Computed values

Calculations on Mn3Fe5 (space group Pmm2, orthorhombic) with PBEsol+SOC yield a net spin moment of 0.00 μ_B/atom.
Calculations on TiF2 (space group Fm-3m, cubic) with HSE06 hybrid DFT yield a net spin moment of 0.67 μ_B/atom.
With HISS, we obtain for Mg4ZnNi3O8 (space group P-6m2, hexagonal) a net spin moment of 0.38 μ_B/atom.
Calculations on CrInSe3 (space group Cmc21) with HSE06 hybrid DFT yield a net spin moment of 0.60 μ_B/atom.
Calculations on the (010) surface of MnFeS3 (space group P21/m, monoclinic) (9.7 Å film) with HSE06 hybrid DFT yield a net spin moment of 1.00 μ_B/atom.
With MS-B86bl, we obtain for the (10-10) surface of Hf2Fe3Sn (space group P63/mmc) (8.8 Å film) a net spin moment of 0.81 μ_B/atom.
Calculations on NbCo2 (space group Cmcm, orthorhombic) with DFT (PBEsol) yield a net spin moment of 0.23 μ_B/atom.
Calculations on the (110) surface of VAlO3 (space group P21/m) (10.4 Å film) with r²SCAN+D3(BJ)-ATM (remark: not the ground state) yield a net spin moment of 0.40 μ_B/atom.
Calculations on the (100) surface of HfCoPt2 (space group I4/mmm, tetragonal) (7.8 Å film) with DFT (PBEsol) yield a net spin moment of 0.31 μ_B/atom.
With r2SCAN meta-GGA, we obtain for the (11-20) surface of BaVF6 (space group R-3, rhombohedral) (7.4 Å film) a net spin moment of 0.12 μ_B/atom.
With r2SCAN meta-GGA, we obtain for the (001) surface of Fe2Al3 (space group I4/mmm, tetragonal) (7.1 Å film) a net spin moment of 0.02 μ_B/atom.
Calculations on the (001) surface of Cr2Rh3Pt4 (space group C2/m) (22.9 Å film) with DFT (PBEsol) (remark: not the ground state) yield a net spin moment of 0.30 μ_B/atom.
Calculations on the (110) surface of Ti2CoPd (space group P4/mmm, tetragonal) (9.9 Å film) with DFT-LDA yield a net spin moment of 0.00 μ_B/atom.
Calculations on a film with its surfaces parallel to the (11-20) planes of GdCuO2 (about 7 Å thick (on the ordered crystal's own axes)) with HSE06 hybrid DFT yield a net spin moment of 1.75 μ_B/atom.
With r²SCAN+SOC, we obtain for a film with its surfaces parallel to the (0001) planes of MnIr2Al4 (about 13 Å thick (on the ordered crystal's own axes)) a net spin moment of 0.46 μ_B/atom.
Calculations on the (110) surface of MnCoGa (space group I4mm, tetragonal) (8.3 Å film) with r2SCAN meta-GGA yield a net spin moment of 1.67 μ_B/atom.
Calculations on the (11-20) surface of CuFeSb (space group R3m, rhombohedral) (6.1 Å film) with r2SCAN meta-GGA (remark: doubtful: the cells may differ in a second way, such as a distortion that only some of them made, so their differences needn't come from the stated change) yield a net spin moment of 0.89 μ_B/atom.
With HSE12, we obtain for the (11-20) surface of PtNiF2 (space group R-3m, rhombohedral) (7.0 Å film) a net spin moment of 0.68 μ_B/atom.
With r2SCAN meta-GGA, we obtain for a film with its surfaces parallel to the (100) planes of LaRhSb2 (about 13 Å thick (on the ordered crystal's own axes), with Ce for the outermost La) a net spin moment of 0.14 μ_B/atom.
Calculations on Cu2CrSiSe4 (space group Fmm2, orthorhombic) with DFT (PBEsol) yield a net spin moment of 0.50 μ_B/atom.
With r2SCAN meta-GGA, we obtain for the (001) surface of CoPt2 (space group I41/amd, tetragonal) (22.9 Å film) a net spin moment of 0.94 μ_B/atom.
With HSE06 hybrid DFT, we obtain for BaVNiP2 (space group I-4m2) a net spin moment of 0.20 μ_B/atom.
With DFT (PBEsol), we obtain for SmNi2Si2 (space group I4/mmm, tetragonal) a net spin moment of 1.15 μ_B/atom.
Calculations on the (100) surface of MnCo5Ga2 (space group I4/mmm, tetragonal) (6.0 Å film) with DFT (PBEsol) yield a net spin moment of 1.17 μ_B/atom.
With TASK, we obtain for the (100) surface of TiCo3 (space group I4/mmm, tetragonal) (3.6 Å film) (remark: doubtful) a net spin moment of 0.77 μ_B/atom.
Calculations on Li14Mn2O9 (space group P-3, trigonal) with DFT (PBEsol) yield a net spin moment of 0.40 μ_B/atom.
With vdW-DF-C09, we obtain for VTe3 (space group P21/m) a net spin moment of 0.13 μ_B/atom.
Calculations on the (100) surface of Fr2MoOCl5 (space group I4mm, tetragonal) (14.5 Å film) with DFT (PBEsol) yield a net spin moment of 0.11 μ_B/atom.
Calculations on the (010) surface of WVO4 (space group Pbcn, orthorhombic) (5.5 Å film) with WC (remark: not the ground state) yield a net spin moment of 0.50 μ_B/atom.
Calculations on Ba3SrCu2Si4O14 (space group Cm) with r²SCAN0 yield a net spin moment of 0.08 μ_B/atom.
With DFT (PBEsol), we obtain for the (11-20) surface of Ru2Rh2Co3 (space group R3m, rhombohedral) (5.2 Å film) a net spin moment of 0.91 μ_B/atom.
Calculations on Cu4MnNiGe2S8 (space group Amm2, orthorhombic) with optPBE-vdW yield a net spin moment of 0.35 μ_B/atom.